First-principles data

## YScAs (P4/nmm), (100) surface, 10.2 Å film
HSE06 results
near-Fermi-level density of states (DOS, window half-width ≈ 0.2 eV): 0.714 states/eV per atom

## Ge6PbSi5 (P3m1), As substitutional on Ge (site 2 of 6), 1/18 substitution
PET-OMat-S (machine-learned potential) results
substitution energy E_sub: -0.16 eV

## HfAuZn4 (P6/mmm), neutral Zn-on-Hf antisite, 36-atom cell
HSE06 results
near-Fermi-level density of states (DOS, window half-width ≈ 0.4 eV): 0.270 states/eV per atom

## GeHf2O8Si (I-4m2)
SevenNet-0 (machine-learned potential) results
compression modulus: 206 GPa

## AgInSr6 (Fmmm)
r²SCAN results
mean atomic volume: 43.6 A^3/atom

## GeNi14V (P4/mmm), neutral Ni vacancy (site 2 of 5), supercell of 32 atoms
PBEsol+DMFT results
long-time d-shell moment in the paramagnet (maximum over sites): 0.343 μ_B
largest instantaneous d-shell moment m_inst: 1.916 μ_B

## AuBiIn (C2/m)
r²SCAN results
mean atomic volume: 26.5 A^3/atom

## Ir5Pt (Cmmm), (010) surface, 17.3 Å film
HSEsol results
calculated electronic band gap: 0.00 eV

## Cu5In (10-10) (P-62m), film thickness 4.0 Å
MACE-MPA-0 (machine-learned potential) results
surface energy γ: 1.39 J/m^2

## AsLa2O2PPdPt (Pmm2)
MACE-MPA-0 (machine-learned potential) results
excess enthalpy over a mechanical mixture of P4mm La2Pd2PAsO2 and P4mm La2Pt2PAsO2: -5.757 meV per atom

## Ta2WN3 (P-6m2), (11-20) surface, 8.7 Å film
LDA results
remark: doubtful: it includes the strain energy of another functional's geometry
surface energy γ: 3.06 J/m^2

## CuMoNi (11-20) (P-6m2), film thickness 8.2 Å
HSE06 results
remark: doubtful: it includes the strain energy of another functional's geometry
surface energy γ: 2.63 J/m^2